Calculated properties

Q: What does ωB97X-D3(BJ) give for gaseous Ta(SiH3)Br4?
A: The net dipole moment is 0.57 D.

Task: estimate the DFT (r2SCAN) result for wurtzite GaN containing 8.33 at.% yttrium relative to total cations (fully relaxed, single Ga44Y4N48 SQS) (remark: not checked against measurements).
Answer: unit-cell edge length a 3.239 angstrom and c-axis lattice constant 5.222 angstrom

Task: estimate the DD-r2SCAN result for Sc on Ga's site next to interstitial H in wurtzite GaN (P63mc) (net spin 1 μB at charge 0 and 0 μB at charge -1) (remark: one charge is never the lowest (negative U); the pair isn't bound at some charges; such values missed their lab check).
Answer: vertical photoluminescence energy for electron capture at charge 0 0.74 eV, vertical defect-to-conduction-band transition energy, initial charge -1 2.72 eV, vertical emission energy for radiative hole capture at charge state -1 0.97 eV and vertical photoionisation energy for hole release from charge state 0 2.95 eV

Task: estimate the rev-vdW-DF2//r2SCAN+rVV10 result for Si2H6 on the (0001) face of hydroxylated hexagonal La2O3 with 10.0 OH/nm² (0.83 intact molecules per nm²) (remark: not checked against measurements; one of several forms of this termination; the surface is metastable, as it has a lower form).
Answer: adsorption energy, negative when adsorption is favourable -0.44 eV

Q: What does DFT (PBEsol) give for wurtzite GaN containing 16.7 at.% lanthanum relative to total cations (biaxially strained (+3%) (0001) film, single Ga40La8N48 SQS, coherent polarization reversal through the layered hexagonal phase) (remark: not checked against measurements)?
A: The barrier height for polarization switching is 335.8 meV per formula unit, the end-point energy difference of the switching path (final minus initial) at fixed dopant arrangement is 4.4 meV per formula unit and the ½ΔP on switching, c-axis component is 107.9 μC cm⁻².

Task: estimate the PBEsol (partly with r2SCAN force constants) + T-matrix and Boltzmann transport result for C on Ga's site in zinc-blende GaAs (F-43m) (neutral, 1 unpaired electron) (remark: the same calculation in r2SCAN missed its lab check; leaves out scattering by the defect's spin or reorientation; the change in the bonds probably reaches beyond the atoms calculated; from a small supercell, whose images affect the defect strongly).
Answer: lattice thermal conductivity κ_L (300 K, 1e17 defects/cm³) 35.9 W/m·K, phonon thermal conductivity at 300 K and a defect density of 1 × 10¹⁸ cm⁻³ 35.8 W/m·K, lattice thermal conductivity at 300 K for a defect concentration of 1 × 10¹⁹ cm⁻³ 34.3 W/m·K, lattice contribution to the thermal conductivity at 300 K with 1 × 10²⁰ defects per cm³ 26.0 W/m·K and κ_L at 300 K with 1 × 10²¹ defects/cm³ 12.3 W/m·K

Task: estimate the DFT (r2SCAN) result for a Ga self-interstitial (Ga(i)) in β-Ga2O3 (C2/m) (M_tot = 1 μ_B at q = +2, M_tot = 0 μ_B at q = +1) (remark: one charge is never the lowest (negative U); this method missed its lab check).
Answer: transition level ε(2+/+) measured from the VBM 2.63 eV and transition level ε(2+/+) measured down from the CBM 0.39 eV

Q: What does r2SCAN molecular dynamics give for the oxygen recoil atom in HfO2 (monoclinic baddeleyite structure, axes a < b < c, β = 99°, bonded to 3 Hf, 192-atom cell at 0 K, kicked about 3° off the line of one of its bonds, towards that neighbour, 3° from pointing at a bonded neighbour, 68° from the c axis, on a line that passes 0.1 Å from the Hf atom 2.0 Å ahead, one trajectory after a recoil of 35.7 eV) (remark: the pseudopotentials are a few % off in the closest collision)?
A: The recoil atom kinetic energy after 27.55 fs is 4.23 eV, the recoil atom kinetic energy after 42.14 fs is 1.45 eV, the recoil atom kinetic energy after 62.55 fs is 0.26 eV, the recoil atom kinetic energy after 94.24 fs is 1.36 eV, the recoil atom kinetic energy after 139.67 fs is 0.21 eV and the recoil atom kinetic energy after 210.29 fs is 0.01 eV.

Task: estimate the DFT (r2SCAN) result for a Ga atom (neighbours O at 1.89, 1.89 and 1.89 Å; nearest metal Ga at 3.03 Å; 2.33 Å from the defect) with the most spin in its sphere at an O vacancy holding one H (charge 0; as H on metal; the missing O was bonded to 3 Ga; nearest metals Ga at 1.6 Å, Ga at 1.9 Å, Ga at 2.3 Å, Ga at 3.4 Å and Ga at 3.6 Å) in amorphous ternary oxide containing indium and gallium in a mole ratio of 1 to 5 (remark: a learned potential made the glass; this form is never the stable one in HSE06).
Answer: l = 0 component of the spin population in the atom's PAW augmentation sphere 0.161 electrons, p-electron spin moment of the atom within its PAW sphere 0.127 electrons and on-site d spin population (PAW sphere) 0.003 electrons

Q: What does DFT (r2SCAN) give for Al on In's site next to C on O's site in bixbyite In2O3 (Ia-3) (charge +2, C1 symmetry, local vibrational mode: the 4th highest of 7) (remark: its lab check passed, but had no case like this; the structure may be metastable in r2SCAN)?
A: The harmonic wavenumber is 751 cm-1.

Task: estimate the PBEsol ΔSCF on r2SCAN+rVV10 geometries result for an O atom (bonded to C, and to Ge of the surface) of intact adsorbed HCOOH on clean Ge(100)-p(2×2) surface with asymmetric dimers (coverage 0.78 × 10¹⁴ cm⁻²) (remark: less sure, as electrons probably drifted into a level that the hole pulls down).
Answer: O 1s BE (vs. E_vac of the adsorbate-free surface, one-point calibration to experiment) 537.97 eV

Task: estimate the PBE0-D3(BJ)/SMD//B3LYP-D4 with no outer waters result for the aqueous conversion of [WO2(C2H3O2)(OH)2(H2O)]⁻ (distorted octahedral, singlet, ligand bound by 1 carboxyl O) to [WO2(C2H3O2)(OH)2]⁻ (trigonal bipyramidal, singlet, ligand bound by 1 carboxyl O) (balanced by liquid water; ligand, in any protonation state: acetate) (remark: not checked against measurements).
Answer: standard Gibbs energy change at 25 °C -5.6 kJ mol⁻¹

Q: What does RPBE//rev-vdW-DF2 give for the reaction chain-C6* → 2 CCC* on Al/Rh-terminated RhAl(110) (chain-C6: a chain of bare carbon atoms) (remark: not checked against measurements)?
A: The ΔE_r (each adsorbed species calculated separately) is 1.85 eV.

Task: estimate the HSE06 on r2SCAN+rVV10 geometries result for a vacant O site at the 180° domain wall lying in the (100) plane of the polar o-phase (Pca2₁) of ZrO2 (with the tetragonal pattern reversed and the polar layers in register, charge +2, defect at (0.25, 0.75, 0.25) of the non-polar parent's cell, 3-fold O site, one defect per 51 Å² of wall, wall moving with oxygen crossing the cation plane) (remark: not checked against measurements).
Answer: total barrier to moving the same area of domain wall with no defect present 0.079 eV

Q: What does harmonic transition-state theory on rev-vdW-DF2 give for the surface step C2H5* + O* → CH3CH* + OH* on the (10-11) face of ruthenium (remark: this method missed its lab check on barriers)?
A: The log10 of the site-normalized forward rate constant in s⁻¹ at unit coverages, 200 °C is 1.7, the log10 of the site-normalized forward rate constant in s⁻¹ at unit coverages, 300 °C is 3.7, the log10 of the site-normalized forward rate constant in s⁻¹ at unit coverages, 400 °C is 5.2 and the log10 of the reverse rate constant in s⁻¹ at 300 °C, per site at unit coverages is 3.9.

Q: What does ωB97M-V//ωB97X-D3(BJ) give for gaseous Nb(vinyl)Cl4 (name: tetrachloro(vinyl)niobium)?
A: The energy change on relaxation and rearrangement of the cation after vertical ionization is -1.86 eV and the energy of the relaxed anion relative to the anion at the neutral geometry is -0.41 eV.